Task: estimate the one-shot HSE06 on r2SCAN+rVV10 orbitals and geometries result for a free-standing (101) slab of polar orthorhombic (Pca21) ZrO$_2$ with 8 cation layers (polar c axis, 1×2 supercell, 1 F⁻ adsorbed on the positive surface and as many O replaced by F on the negative surface per 74 Å² cell) (remark: not checked against measurements).
Answer: energy of the crystal that it was cut from relative to the bulk monoclinic (P21/c) phase 62.4 meV per cation and change in ionisation energy from the bare film (from the bulk band edge, mean of both faces) 0.66 eV